Simulation summary

## Mg$_2$STe in P$\bar{6}$m2
PET-OMAD-S (machine-learned potential) results
atomic volume: 21.6 Å^3/atom

## Mo$_2$S$_3$Se in C2/m
PET-OMat-S+D3(BJ) (machine-learned potential) results
atomic volume: 18.1 Å^3/atom